Calculated properties

Hf2ZrNi2Si3 (space group C2/m) by PBEsol -> electronic density of states near the Fermi level (within about 0.4 eV) 0.533 states/eV per atom, Hill-averaged shear modulus GH 98.98 GPa, Hill Young's modulus EH 250.4 GPa, isotropic Poisson ratio (VRH) 0.265
VW2CN2 (space group P3m1) by PBEsol -> electronic density of states near the Fermi level (within about 0.4 eV) 0.325 states/eV per atom
Hf6CN5 (space group P2/m), neutral N vacancy (site 1 of 3), 24-atom cell by r2SCAN -> electronic density of states near the Fermi level (within about 0.4 eV) 0.287 states/eV per atom
PtNiPb2O6 (space group R3) by HSE06 (remark: not the ground state) -> electronic density of states near the Fermi level (within about 0.4 eV) 0.068 states/eV per atom, spin polarization near the Fermi level -5.34 %, maximum spin magnetic moment on a single atom 1.734 μ_B
La2Cu3Ga (space group Fmmm), point defect Pd_Cu (site 2 of 2), 8.33% Pd-doped by PBEsol -> electronic density of states near the Fermi level (within about 0.4 eV) 0.785 states/eV per atom
CoPt9Sn2 (space group P4/mmm), point defect Zn_Sn, substitution level 1/4 by r2SCAN (remark: not the ground state) -> electronic density of states near the Fermi level (within about 0.4 eV) 0.650 states/eV per atom, spin polarization near the Fermi level -9.11 %, total spin moment per cell 7.524 μ_B, maximum spin magnetic moment on a single atom 2.382 μ_B
GdY3C8 (space group Immm) by PBEsol -> electronic density of states near the Fermi level (within about 0.4 eV) 0.289 states/eV per atom, spin polarization near the Fermi level -12.04 %, maximum spin magnetic moment on a single atom 6.739 μ_B, mixing energy relative to YC2 and GdC2 in the I4/mmm structure -0.040 meV atom⁻¹
CoCuSn2 (space group P-6m2) by r2SCAN -> electronic density of states near the Fermi level (within about 0.4 eV) 0.669 states/eV per atom
V3GaC (space group Cmcm) by r2SCAN -> electronic density of states near the Fermi level (within about 0.4 eV) 0.641 states/eV per atom
BaAu3Si (space group P2_1/m), point defect As_Si, substitution level 1/6 by r2SCAN -> electronic density of states near the Fermi level (within about 0.4 eV) 0.355 states/eV per atom
Mg9In2Al (space group P4/mmm), point defect Ca_Mg (site 1 of 4), substitution level 1/36 by HSE12 -> electronic density of states near the Fermi level (within about 0.4 eV) 0.343 states/eV per atom
UFe3B2 (space group P6/mmm), neutral B vacancy, 36-atom cell by r2SCAN -> electronic density of states near the Fermi level (within about 0.4 eV) 0.829 states/eV per atom
Mn3AlB4 (space group Pmmm), point defect Al_B[0] (3-fold site), supercell of 32 atoms by HSE06 -> electronic density of states near the Fermi level (within about 0.4 eV) 0.259 states/eV per atom, spin polarization near the Fermi level -38.92 %, total spin moment per cell 28.83 μ_B, maximum spin magnetic moment on a single atom 2.733 μ_B
Mg14NiSn (space group Amm2) by WC -> electronic density of states near the Fermi level (within about 0.4 eV) 0.404 states/eV per atom
Ba2GaSn6 (space group Fm-3m), Ge substituting for Ga, 1 in 4 by LDA (VWN) -> electronic density of states near the Fermi level (within about 0.4 eV) 0.522 states/eV per atom
SrPdTe (space group P-6m2) by r2SCAN -> electronic density of states near the Fermi level (within about 0.4 eV) 0.108 states/eV per atom